Simulation summary

[rev-vdW-DF2] N2H4 on EtCp-precovered Mo(110) (2.3 EtCp/nm²), slab area 1.75 × 10⁻¹⁴ cm² per cell (remark: this method missed its lab check on clean surfaces; the clean surface's cell may differ in width): change in adsorption energy from the clean surface (positive if weaker) = 0.75 eV
[RPBE//rev-vdW-DF2] TiSi2(131) surface step CH2CHCC(ad) → CHCHCC(ad) + H(ad) (Strukturbericht C54, Si/Ti-terminated, cell edges a < b < c): activation barrier from the adsorbed reactant = 0.72 eV
[RPBE on r2SCAN geometries] tantalum nitride Ta2N in P-31m, scandium diffusing by the vacancy mechanism, on the Ta sublattice, in a pair with one Ta vacancy (remark: not checked against measurements; activation energies built on it missed their lab check): migration barrier (within the (001) plane) = 3.54 eV, upper bound on the migration barrier (in all three dimensions) = 4.22 eV, top of the highest hop in which the guest moves (above the lowest guest-vacancy pair) = 2.57 eV
[r2SCAN+rVV10] F-covered Si(111) at 2.6 F atoms/nm², starting from the clean (2×2) reconstruction with adatoms and rest atoms, removal of one surface atom as SiF(g), periodic surface cell, 1.53 nm² in area (remark: not checked against measurements; a rebuilt layer, which a real surface needn't reach; an upper bound): removal energy (at the easiest site found, with any ligands taken from the surface) = 4.71 eV
[r2SCAN+rVV10 on rescaled rev-vdW-DF2 geometries] subsurface C interstitial at the Si-terminated ZrSi2(021) surface, axes c < a < b, 1.6 C atoms/nm², most stable site 2.58–5.16 Å below the surface (remark: the same calculation in rev-vdW-DF2 missed its lab check on pure metals): absorption energy (C taken from gaseous CH4 minus 2 H2, negative if exothermic) = 3.79 eV, energy relative to C on the surface = 2.21 eV
[PBE0-D3(BJ)/SMD//B3LYP-D4] the aqueous cleavage of the Si-O bond of Si(OH)F2-OH by HF with H3PO4, 3 further explicit waters, etchant at 1 mol/L, its parts already together, associative path (remark: this method missed its lab check): Gibbs energy barrier at 25 °C (largest rise from the reactants or any minimum reached first) = 34.5 kJ/mol, log10 of the Eyring rate per bond in s⁻¹ (25 °C, 1 mol/L of preassociated etchant) = 6.8
[PBEsol on HSE06 geometries] 4H-SiC, boron-on-silicon substitution paired with a chlorine-on-carbon substitution, 4H polytype, charge +1, spin 1/2, on the hexagonal site of C and the quasi-cubic site of Si, about C1 symmetry, nucleus: Si with 3 C at 1.83 Å, 1 Cl at 2.48 Å and 3 Si at 2.64 Å, with the most spin (remark: the isotropic part lacks core polarization): isotropic ²⁹Si hyperfine coupling a = -73.8 MHz, axial ²⁹Si hyperfine coupling b (A∥ = a + 2b) = -38.6 MHz
[optB88-vdW//rev-vdW-DF2] reaction Cu(hfac)(cod)(g) + 11/4 O2(g) → Cu(s) + cod(g) + 5/4 CF4(g) + 15/4 CO2(g) + HF(g), cod: 1,5-cyclooctadiene, hfac: hexafluoroacetylacetonate (remark: this method missed its lab check, putting depositions too far uphill): electronic reaction energy = -12.46 eV, reaction free energy with each gas at 1 bar (200 °C) = -14.77 eV, reaction free energy with each gas at 1 bar (300 °C) = -15.23 eV, reaction free energy with each gas at 1 bar (400 °C) = -15.69 eV